## CHC adspecies on the Al termination of Ni2Al3(10-11)
rev-vdW-DF2 results
remark: this method missed its lab check
formation energy (against CH4(g) and H2(g)): 2.69 eV

## gallium phosphide, Ti substitutional on Ga, net spin moment: 0 μB for charge +1, 1 μB for charge 0
hybrid DFT (HSE06) results
remark: such values missed their lab check
relaxation energy (charge +1, from the geometry of charge 0): 0.16 eV
Huang Rhys factor (charge +1, from the geometry of charge 0): 5.2
effective phonon energy (charge +1, along the +1/0 configuration coordinate): 28 meV
relaxation energy (charge 0, from the geometry of charge +1): 0.16 eV
Huang Rhys factor (charge 0, from the geometry of charge +1): 5.2
effective phonon energy (charge 0, along the +1/0 configuration coordinate): 29 meV

## Br loss from NbBr5* to give NbBr4* and Br* on the Si-terminated (10-12) facet of NbSi2 already carrying 5.2 I adatoms per nm², A = 1.53 nm²
r2SCAN+rVV10//rev-vdW-DF2 results
remark: the same calculation in rev-vdW-DF2 missed its lab check on clean surfaces' barriers; an adsorbed state may be short-lived; the saddle has no imaginary mode on a rigid slab; the surface itself rearranges; the layer rearranges into a higher form than its reference, and a lower one may exist
activation barrier from the adsorbed reactant: 1.30 eV

## bare rutile GeO2(110), ordered monolayer of C6H6O (R-OH → RO* + H*, R = phenyl, H* on a surface anion), surface density 3.74 molecules per nm², 2 in each cell
rev-vdW-DF2 results
remark: this kind of calculation missed its lab check; sensitive to the slab's thickness; such tilts were far too large
mean tilt of the tails from the surface normal: 30.5 degrees

## gallium arsenide, complex of a Ga vacancy and a S substitutional on As, charge 0, C3v symmetry, local vibrational mode: the only one, 2-fold degenerate
RPBE at r2SCAN's lattice results
remark: the ground state's spin is unsure; another spin is lower in r2SCAN; may lie within the host's longitudinal optical band
harmonic wavenumber (64-site cell, one k-point): 294 cm-1

## magnesium oxide, Au substitutional on Mg, charge +2, spin 1/2, about D4h symmetry, nucleus: Mg with 6 O at 2.04 to 2.11 Å, 4.29 Å from the atom with the most spin, mean of 2 alike
r2SCAN on HSE06 geometries results
quadrupole coupling eQVzz/h of ²⁵Mg: -0.83 MHz
net spin on the atom (in its Voronoi cell): 0.011 electrons

## Si2Cl6 adsorbed on Ni/Si-terminated NiSi(111) precovered with 2.6 PF3 per nm², 1.16 nm² cell
rev-vdW-DF2 results
remark: this method missed its lab check on clean surfaces
adsorption energy (negative if bound): -0.46 eV
change in adsorption energy from the clean surface (positive if weaker): 0.08 eV

## In-Zn-O in the amorphous phase (In:Zn at. ratio 1:5), Zn atom (bonded to 4 O; 3.73 Å from the defect) at an O vacancy holding two H (charge +2; as one H on metal and a hydroxyl; the missing O was bonded to 2 In and 2 Zn; nearest metals Zn at 1.9 Å, Zn at 1.9 Å, In at 2.6 Å, In at 2.9 Å and Zn at 3.3 Å)
HSE06 on r2SCAN geometries results
remark: such values missed their lab check; a learned potential made the glass
quadrupole coupling C_Q of ⁶⁷Zn: 37.7 MHz